Calculated properties

| Formula | Symmetry | Method | Result |
|---|---|---|---|
| scandium zirconium nitride ScZr$_3$N | P2$_1$/c | DFT-r2SCAN | states at the Fermi level per eV per atom of its element (Sc 3d) 0.95; states at the Fermi level per eV per atom of its element (Zr 4d) 0.92; states at the Fermi level per eV per atom of its element (N 2p) 0.11 |
| HfCuGa$_2$ intermetallic | Cmcm | DFT-r2SCAN | states at the Fermi level per eV per atom of its element (Hf 5d) 0.96; states at the Fermi level per eV per atom of its element (Cu 3d) 0.15; states at the Fermi level per eV per atom of its element (Ga 4s) 0.047; states at the Fermi level per eV per atom of its element (Ga 4p) 0.21 |
| La$_4$As$_3$Se | Pmmm | r2SCAN+rVV10 | states at the Fermi level per eV per atom of its element (La 5d) 0.40; states at the Fermi level per eV per atom of its element (La 4f) 0.058; states at the Fermi level per eV per atom of its element (As 4s) 0.001; states at the Fermi level per eV per atom of its element (As 4p) 0.067; states at the Fermi level per eV per atom of its element (Se 4p) 0.038 |
| Nb3BP | Cmcm | DFT-r2SCAN | states at the Fermi level per eV per atom of its element (Nb 4d) 0.65; states at the Fermi level per eV per atom of its element (B 2p) 0.14; states at the Fermi level per eV per atom of its element (P 3p) 0.085 |
| RhPd$_4$Pt$_{15}$ intermetallic | P4/mmm | DFT-r2SCAN | states at the Fermi level per eV per atom of its element (Rh 4d) 1.64; states at the Fermi level per eV per atom of its element (Pd 4d) 1.45; states at the Fermi level per eV per atom of its element (Pt 5d) 1.43 |
| Bi$_3$Te$_2$Se | P$\bar{3}$m1 | r2SCAN+rVV10 | states at the Fermi level per eV per atom of its element (Bi 6s) 0.002; states at the Fermi level per eV per atom of its element (Bi 6p) 0.041; states at the Fermi level per eV per atom of its element (Te 5s) 0.007; states at the Fermi level per eV per atom of its element (Te 5p) 0.007; states at the Fermi level per eV per atom of its element (Se 4p) 0.005 |
| bismuth indium selenide Bi$_2$In$_2$Se$_5$ | P$\bar{3}$m1 | r2SCAN+rVV10 | states at the Fermi level per eV per atom of its element (Bi 6s) 0.003; states at the Fermi level per eV per atom of its element (Bi 6p) 0.11; states at the Fermi level per eV per atom of its element (In 5s) 0.24; states at the Fermi level per eV per atom of its element (In 5p) 0.048; states at the Fermi level per eV per atom of its element (Se 4p) 0.11 |
| Ag3(O2)F2 | C2/m | DFT-r2SCAN | states at the Fermi level per eV per atom of its element (Ag 4d) 0.094; states at the Fermi level per eV per atom of its element (O 2p) 0.39; states at the Fermi level per eV per atom of its element (F 2p) 0.025 |
| sodium plutonium titanium telluride Na$_3$PuTi$_2$Te$_6$ | C2/m | r2SCAN+rVV10 | states at the Fermi level per eV per atom of its element (Pu 6d) 0.016; states at the Fermi level per eV per atom of its element (Pu 5f) 0.29; states at the Fermi level per eV per atom of its element (Ti 3d) 0.11; states at the Fermi level per eV per atom of its element (Te 5s) 0.00; states at the Fermi level per eV per atom of its element (Te 5p) 0.015 |
| YIr3Si2 | Imma | DFT-r2SCAN | states at the Fermi level per eV per atom of its element (Y 4d) 0.21; states at the Fermi level per eV per atom of its element (Ir 5d) 0.22; states at the Fermi level per eV per atom of its element (Si 3p) 0.12 |
| Pd6Zn | R-3m | DFT-r2SCAN | states at the Fermi level per eV per atom of its element (Pd 4d) 1.24; states at the Fermi level per eV per atom of its element (Zn 3d) 0.019 |
| Hf$_2$Co$_2$In intermetallic | Immm | DFT-r2SCAN | states at the Fermi level per eV per atom of its element (Hf 5d) 0.72; states at the Fermi level per eV per atom of its element (Co 3d) 0.41; states at the Fermi level per eV per atom of its element (In 5s) 0.013; states at the Fermi level per eV per atom of its element (In 5p) 0.25 |
| tantalum vanadium carbide TaV$_5$C$_4$ | C2/m | DFT-r2SCAN | states at the Fermi level per eV per atom of its element (Ta 5d) 0.25; states at the Fermi level per eV per atom of its element (V 3d) 0.90; states at the Fermi level per eV per atom of its element (C 2p) 0.062 |
| thorium nickel telluride Th$_2$Ni$_2$Te | C2/m | DFT-r2SCAN | states at the Fermi level per eV per atom of its element (Th 6d) 0.44; states at the Fermi level per eV per atom of its element (Th 5f) 0.10; states at the Fermi level per eV per atom of its element (Ni 3d) 0.16; states at the Fermi level per eV per atom of its element (Te 5s) 0.004; states at the Fermi level per eV per atom of its element (Te 5p) 0.051 |
| Y$_4$SbTe$_3$ | Cmmm | r2SCAN+rVV10 | states at the Fermi level per eV per atom of its element (Y 4d) 0.82; states at the Fermi level per eV per atom of its element (Sb 5s) 0.006; states at the Fermi level per eV per atom of its element (Sb 5p) 0.075; states at the Fermi level per eV per atom of its element (Te 5s) 0.006; states at the Fermi level per eV per atom of its element (Te 5p) 0.077 |
| Sc$_6$C$_2$Bi$_3$ | I4/mmm | DFT-r2SCAN | states at the Fermi level per eV per atom of its element (Sc 3d) 0.56; states at the Fermi level per eV per atom of its element (C 2p) 0.072; states at the Fermi level per eV per atom of its element (Bi 6s) 0.008; states at the Fermi level per eV per atom of its element (Bi 6p) 0.084 |
| ZrRh2In2 | P-3m1 | DFT-r2SCAN | states at the Fermi level per eV per atom of its element (Zr 4d) 0.74; states at the Fermi level per eV per atom of its element (Rh 4d) 0.52; states at the Fermi level per eV per atom of its element (In 5s) 0.070; states at the Fermi level per eV per atom of its element (In 5p) 0.54 |
| Ba3Zn2Al4 | P-6m2 | DFT-r2SCAN | states at the Fermi level per eV per atom of its element (Ba 5d) 0.58; states at the Fermi level per eV per atom of its element (Zn 3d) 0.009; states at the Fermi level per eV per atom of its element (Al 3p) 0.53 |
| lanthanum iridium copper arsenide La$_2$Ir$_3$CuAs$_4$ | P$\bar{4}$m2 | DFT-r2SCAN | states at the Fermi level per eV per atom of its element (La 5d) 0.43; states at the Fermi level per eV per atom of its element (La 4f) 0.10; states at the Fermi level per eV per atom of its element (Ir 5d) 0.55; states at the Fermi level per eV per atom of its element (Cu 3d) 0.14; states at the Fermi level per eV per atom of its element (As 4s) 0.043; states at the Fermi level per eV per atom of its element (As 4p) 0.28 |
| Cr$_4$Pt$_{15}$Cu intermetallic | P4/mmm | DFT-r2SCAN | states at the Fermi level per eV per atom of its element (Cr 3d) 1.33; states at the Fermi level per eV per atom of its element (Pt 5d) 1.11; states at the Fermi level per eV per atom of its element (Cu 3d) 0.28 |
| NiIrPt$_2$ intermetallic | R3m | DFT-r2SCAN | states at the Fermi level per eV per atom of its element (Ni 3d) 0.67; states at the Fermi level per eV per atom of its element (Ir 5d) 1.29; states at the Fermi level per eV per atom of its element (Pt 5d) 0.86 |
| Zr$_3$Pt intermetallic | Cmcm | DFT-r2SCAN | states at the Fermi level per eV per atom of its element (Zr 4d) 0.99; states at the Fermi level per eV per atom of its element (Pt 5d) 0.21 |
| hafnium nickel palladium arsenide Hf$_3$NiPd$_3$As$_4$ | Pm | DFT-r2SCAN | states at the Fermi level per eV per atom of its element (Hf 5d) 0.11; states at the Fermi level per eV per atom of its element (Ni 3d) 0.12; states at the Fermi level per eV per atom of its element (Pd 4d) 0.047; states at the Fermi level per eV per atom of its element (As 4s) 0.003; states at the Fermi level per eV per atom of its element (As 4p) 0.050 |
| VFe$_4$Sn intermetallic | F$\bar{4}$3m | DFT-r2SCAN | states at the Fermi level per eV per atom of its element (V 3d) 0.69; states at the Fermi level per eV per atom of its element (Fe 3d) 0.35; states at the Fermi level per eV per atom of its element (Sn 5s) 0.051; states at the Fermi level per eV per atom of its element (Sn 5p) 0.45 |